Calculated properties

C₄H₄N₈O₂ [P2₁/c, monoclinic], +1.2% [001] uniaxial strain; HSE06+D3; calculated smallest direct gap 3.612 eV; energy relative to the unstrained cell -0.017 meV/atom; uniaxial stress, positive in tension 0.005 GPa